Mg3Mn3Se2Te4 (P3m1) was studied in PBEsol, where its net magnetization equals 1.24 μ_B/atom. Fe13Ge3 (Pm-3m) (-3% strain applied along the [111] axis) was studied in PBEsol, where its net magnetization equals 1.49 μ_B/atom. FePdMn2N (P4/mmm) was studied in LDA, where its net magnetization equals 1.35 μ_B/atom. LiTmS2 (R-3m) was studied in PBEsol, where its net magnetization equals 0.48 μ_B/atom.